First-principles data

HSE run on interstitial C near the interface of nitrided SiO2 on the polar faces of 4H-SiC, 5.6 Å into the amorphous SiO2 from interface 1, the Si face, (0001), of 4H-SiC against nitrided SiO2, bonded to 1 O + 1 Si at charge +2, bonded to 1 O + 2 Si at charge -1 (remark: one site in one model; one charge is only metastable; includes a wider rearrangement of the stack; this method missed its lab check) finished: transition level above valence band of 4H-SiC (+1/0) = -0.18 eV, transition level below conduction band of 4H-SiC (+1/0) = 3.31 eV, transition level above valence band of amorphous SiO2 (+1/0) = 2.33 eV, transition level below conduction band of amorphous SiO2 (+1/0) = 5.14 eV, transition level above valence band of 4H-SiC (0/-1) = 3.18 eV, transition level below conduction band of 4H-SiC (0/-1) = -0.05 eV